Simulation summary

crystal, case, functional, remark, result
"H-covered Si(001)-2×1, strained by −3.0% in its plane", "reaction SiCl2(g) + H* → SiHCl2* (insertion in a surface bond) at a surface Si atom, slab model with a 2.22 nm² lateral cell", transition-state theory on HSE06-D3(BJ)//r2SCAN+rVV10, not checked against measurements, log10 of the rate coefficient in s⁻¹ for crossing the barrier out of the adsorbed state at 800 °C 9.3; log10 of the rate coefficient in s⁻¹ for crossing the barrier out of the adsorbed state at 1000 °C 9.8
amorphous SiO2 with an areal OH density of 4.1 groups/nm², "reaction O-H* + HfCl4 → O-HfCl3* + HCl (first ligand exchange), slab model with a 1.45 nm² lateral cell", transition-state theory on r2SCAN+rVV10, this method missed its lab check on barriers; one patch of a glass that a learned potential made; the products lie above the transition state; the reference surface relaxed to a lower form, log10 of the rate coefficient in s⁻¹ for crossing the barrier out of the adsorbed state at 100 °C 6.1; log10 of the rate coefficient in s⁻¹ for crossing the barrier out of the adsorbed state at 200 °C 7.4; log10 of the rate coefficient in s⁻¹ for crossing the barrier out of the adsorbed state at 300 °C 8.3; log10 of the rate coefficient in s⁻¹ for crossing the barrier out of the adsorbed state at 400 °C 8.9
"otherwise clean Si(001)-2×1, with its top two layers of Ge", "reaction Cl* + H* → HCl(g) (recombinative desorption) at neighbouring atoms of two dimers in one row (Ge-Cl and Ge-H), slab model with a 2.36 nm² lateral cell", transition-state theory on RPBE//r2SCAN+rVV10, "r2SCAN+rVV10 missed its lab check on barriers; a state with two lone dangling bonds may have a lower, spin-polarized form; the products lie above the transition state", "decadic logarithm of the kinetic constant for passing over the barrier, k in s⁻¹, at 400 °C 5.1; decadic logarithm of the kinetic constant for passing over the barrier, k in s⁻¹, at 600 °C 6.9; decadic logarithm of the kinetic constant for passing over the barrier, k in s⁻¹, at 800 °C 8.0; decadic logarithm of the kinetic constant for passing over the barrier, k in s⁻¹, at 1000 °C 8.8"